Calculations on SrMg2Sn2 in I4/mmm with r²SCAN yield a mean atomic volume of 28.2 Å3/atom.
Calculations on BaIrAsO6 in #149 with HSE06 yield a lowest zone-center optical phonon frequency (negative if imaginary) of 85.63 cm^-1.